Computed values

HSE06 (partly with r²SCAN force constants) + T-matrix and Boltzmann transport run on zinc-blende Ge0.5Si0.5, vanadium on the Ge site, ordered model, q = -1, spin moment 2 μB, without phonon-carrier scattering, n_def = 1×10²⁰ cm⁻³ (remark: the same calculation in r2SCAN missed its lab check on dopants that give free carriers; leaves out scattering by the defect's spin or reorientation; from a small supercell, whose images affect the defect strongly; the real, disordered material conducts heat much less well) finished: phonon thermal conductivity kph at 300 K for a Casimir length of 20 nm = 8.14 W/m·K, phonon thermal conductivity kph at 300 K for a Casimir length of 100 nm = 17.1 W/m·K, phonon thermal conductivity kph at 300 K for a Casimir length of 1000 nm = 31.6 W/m·K